DFT results

optB88-vdW predicts that HfZrTiN₃ (space group P3m1) has an electronic DOS in a window of about ±0.4 eV centered on the Fermi energy of 0.355 states/eV per atom.
r²SCAN predicts that an As atom occupying a Sb lattice site (As_Sb) (next to 1 Al and 3 Ga) in Ga₂AlPSb₂ (space group P3m1) (1/8 substitution) has an electronic DOS in a window of about ±0.4 eV centered on the Fermi energy of 0.041 states/eV per atom.
TPSS gives Sc3BIn (space group R-3m) (remark: doubtful) an electronic DOS in a window of about ±0.4 eV centered on the Fermi energy of 0.811 states/eV per atom.
AM05 predicts that a La atom occupying a Th lattice site (La_Th) in ThSbTe (space group P4/nmm) (1/8 substitution) has an electronic DOS in a window of about ±0.4 eV centered on the Fermi energy of 0.467 states/eV per atom.
LDA gives HfNb₃O₈ (space group Pmmm) an electronic DOS in a window of about ±0.4 eV centered on the Fermi energy of 0.449 states/eV per atom.
r2SCAN+SOC gives Hf₂Zr₂NbN₅ (space group R3m) an electronic DOS in a window of about ±0.4 eV centered on the Fermi energy of 0.323 states/eV per atom.
PBEsol predicts that N substituting for O in Ti2CO (space group R-3m) (1 in 7) has an electronic DOS in a window of about ±0.4 eV centered on the Fermi energy of 0.376 states/eV per atom.
PBEsol predicts that a neutral N vacancy defect (Vac_N) in Ti₄C₃N (space group R3̄m) (calculated in a cell of 32 atoms) has an electronic DOS in a window of about ±0.4 eV centered on the Fermi energy of 0.241 states/eV per atom.
WC predicts that bcc Fe (space group Im-3m) has an electronic DOS in a window of about ±0.4 eV centered on the Fermi energy of 0.943 states/eV per atom, a spin polarisation in the vicinity of the Fermi level of 36.01 % and a maximum local spin moment of 2.124 Bohr magnetons. Experiment gives it an ordered moment of 2.2 μB (for Fe, polarized neutron diffraction).
LDA predicts that a neutral Ge vacancy defect (Vac_Ge) (site 1 of 2) in Si₂CGe (space group P3m1) (calculated in a cell of 32 atoms) has an electronic DOS in a window of about ±0.4 eV centered on the Fermi energy of 0.150 states/eV per atom.
PBE gives Ni₄Si₃Ge (space group Pm) an electronic DOS in a window of about ±0.4 eV centered on the Fermi energy of 0.283 states/eV per atom.
r2SCAN+rVV10 predicts that a neutral Mo-on-Ta antisite (Mo_Ta) in TaMoN₂ (space group P6̄m2) (calculated in a cell of 36 atoms) has an electronic DOS in a window of about ±0.4 eV centered on the Fermi energy of 0.430 states/eV per atom.
PBE gives TaW (space group Pm-3m) an electronic DOS in a window of about ±0.4 eV centered on the Fermi energy of 0.729 states/eV per atom.
r²SCAN predicts that Ag2Au3In5 (space group Pm) has an electronic DOS in a window of about ±0.4 eV centered on the Fermi energy of 0.324 states/eV per atom.
LDA gives Hf substituting for Al in Al2PBi (space group R-3m) (under -1.2% of biaxial strain in the (0001) plane, 12.5% Hf) an electronic DOS in a window of about ±0.4 eV centered on the Fermi energy of 0.467 states/eV per atom.
rSCAN gives a neutral C vacancy in tetragonal YC2 (space group I4/mmm) (24-atom cell) an electronic DOS in a window of about ±0.4 eV centered on the Fermi energy of 0.235 states/eV per atom.
r²SCAN gives a neutral Al-on-V antisite in V2AlO4 (space group I41/amd) (28-atom cell) (remark: doubtful) an electronic DOS in a window of about ±0.4 eV centered on the Fermi energy of 0.198 states/eV per atom and a spin polarisation in the vicinity of the Fermi level of -32.76 %.
r²SCAN gives Li₂MgPb (space group Fm3̄m) (remark: doubtful) an electronic DOS in a window of about ±0.4 eV centered on the Fermi energy of 0.194 states/eV per atom.
PBEsol gives a neutral As-on-Ni antisite in Ni2AsSb (space group P-6m2) (32-atom cell) an electronic DOS in a window of about ±0.4 eV centered on the Fermi energy of 0.577 states/eV per atom.
PBEsol predicts that a neutral Ba vacancy defect (Vac_Ba) in Ba₂BiSb₂ (space group C2/m) (calculated in a cell of 25 atoms) has an electronic DOS in a window of about ±0.4 eV centered on the Fermi energy of 0.463 states/eV per atom.
PBEsol gives Ta₃Al₅ (space group Pmmm) an electronic DOS in a window of about ±0.4 eV centered on the Fermi energy of 0.486 states/eV per atom.
PBE gives NbTiC₂ (space group P4/mmm) an electronic DOS in a window of about ±0.4 eV centered on the Fermi energy of 0.311 states/eV per atom.
r²SCAN gives β-molybdenum digermanide an electronic DOS in a window of about ±0.4 eV centered on the Fermi energy of 0.221 states/eV per atom.
GFN1-xTB (tight binding) gives TiMoS₂Se₂ (space group P3m1) (remark: doubtful: it relaxed to a cell whose proportions differ from the given one's by over 8%) an electronic DOS in a window of about ±0.4 eV centered on the Fermi energy of 0.523 states/eV per atom.
r²SCAN predicts that Co substituting for Rh in YRh2Si2 (space group I4/mmm) (1 in 10) has an electronic DOS in a window of about ±0.4 eV centered on the Fermi energy of 0.419 states/eV per atom.
PBEsol gives a Cd atom occupying an Al lattice site (Cd_Al) (next to 6 Al and 6 Nb) in TiNbAlC (space group P6̄m2) (1/8 substitution) an electronic DOS in a window of about ±0.4 eV centered on the Fermi energy of 0.354 states/eV per atom.
PBEsol predicts that Bi substituting for Se in CrNiSe2 (space group P-3m1) (1 in 18) has an electronic DOS in a window of about ±0.4 eV centered on the Fermi energy of 0.653 states/eV per atom, a spin polarisation in the vicinity of the Fermi level of 36.13 %, a net spin magnetisation per cell of 21.56 Bohr magnetons and a maximum local spin moment of 2.675 Bohr magnetons.
LAK gives a neutral Ag-on-Sn antisite (Ag_Sn) in Li₂AgSn (space group Fm3̄m) (calculated in a cell of 32 atoms) an electronic DOS in a window of about ±0.4 eV centered on the Fermi energy of 0.276 states/eV per atom.
r²SCAN predicts that TaNbW₂S₈ (space group Cmm2) has an electronic DOS in a window of about ±0.4 eV centered on the Fermi energy of 0.374 states/eV per atom.
LDA predicts that L12 Pd₃Pt (remark: doubtful) has an electronic DOS in a window of about ±0.4 eV centered on the Fermi energy of 1.506 states/eV per atom.
PBE predicts that a Ge atom occupying a Si lattice site (Ge_Si) (next to 6 Mn and 3 Ta) in TaMnSi (space group P31m) (1/9 substitution) has an electronic DOS in a window of about ±0.4 eV centered on the Fermi energy of 0.666 states/eV per atom, a spin polarisation in the vicinity of the Fermi level of 15.47 %, a net spin magnetisation per cell of 6.297 Bohr magnetons and a maximum local spin moment of 0.945 Bohr magnetons.
PBE gives InH₂F (space group P4/mmm) an electronic DOS in a window of about ±0.4 eV centered on the Fermi energy of 0.053 states/eV per atom.